{"compound": "α-cristobalite SiO2(101) with 4.9 Si-H per nm²", "system": "recoil ejection of O from the surface, kick along the outward normal to the O atom, which has 2 O-Si bonds to the surface and lies 1.34 Å below the highest atom, 1.63 nm² cell at 0 K, one trajectory after a recoil of 12.53 eV", "method": "r2SCAN molecular dynamics", "upward displacement of the O atom at 4.49 fs [Å]": 0.54, "upward displacement of the O atom at 9.61 fs [Å]": 1.07, "upward displacement of the O atom at 15 fs [Å]": 1.51, "upward displacement of the O atom at 23.51 fs [Å]": 2.01, "upward displacement of the O atom at 34.95 fs [Å]": 2.51, "upward displacement of the O atom at 51.24 fs [Å]": 3.00}